Simulation summary

orthorhombic AgS₂TaO₇ [Cmcm, No. 63], (100) in-plane biaxial strain of -0.8%
functional: rev-vdW-DF2
average volume per atom: 13.7 Å3/atom

triclinic ordered Hg₀.₄Zn₀.₆Se₀.₄S₀.₂Te₀.₄ [P1, No. 1], ordered P1 structure with 54% unlike-atom pairs
functional: SevenNet-l3i5 (machine-learned potential)
average volume per atom: 27.8 Å3/atom

tetragonal NbZn₂Al intermetallic [P4/mmm, No. 123]
functional: HSE
average volume per atom: 15.2 Å3/atom

trigonal Ge₂SnSSe₂ [P3̄m1, No. 164]
functional: mBEEF
average volume per atom: 23.1 Å3/atom

monoclinic PS₂ [C2/m, No. 12]
functional: MACE-MPA-0+D3(BJ) (machine-learned potential)
average volume per atom: 20.6 Å3/atom

rhombohedral silver holmium oxide AgHoO₂ [R3̄m, No. 166]
functional: GGA-PBEsol
remark: not the ground state
average volume per atom: 13.7 Å3/atom

orthorhombic cobalt nickel arsenide CoNiAs [Pnma, No. 62]
functional: GGA-PBEsol
average volume per atom: 11.8 Å3/atom

ZrNbN [P4/nmm]
functional: rSCAN
average volume per atom: 14.4 Å3/atom

stannite Cu₂CdSiTe₄, (110) in-plane biaxial strain of -2.4%
functional: r²SCAN
average volume per atom: 27.2 Å3/atom

GaAs5Se6Te3 [P3m1], +3% biaxial strain in the (0001) plane
functional: MACE-MPA-0+D3(BJ) (machine-learned potential)
average volume per atom: 24.3 Å3/atom

Zn6STe5 [P3m1], +1.5% biaxial strain in the (10-10) plane
functional: r²SCAN
average volume per atom: 27.5 Å3/atom

monoclinic rubidium silver cadmium sulfide RbAgCdS₂ [P2/c, No. 13]
functional: PET-OMAD-S (machine-learned potential)
average volume per atom: 26.0 Å3/atom

cubic molybdenum antimonide Mo₃Sb [Pm3̄n, No. 223], (001) in-plane biaxial strain of +2%
functional: GGA-PBEsol
average volume per atom: 16.7 Å3/atom

rhombohedral tantalum tungsten boride Ta₂WB₆ [R3̄m, No. 166], -1% uniaxial deformation along [112̄0]
functional: r²SCAN
average volume per atom: 9.0 Å3/atom

W2Ge [P-31m]
functional: DFT-LDA
average volume per atom: 17.8 Å3/atom

orthorhombic lithium iron phosphide Li₄FeP₂ [Immm, No. 71]
functional: DFT-LDA
average volume per atom: 19.2 Å3/atom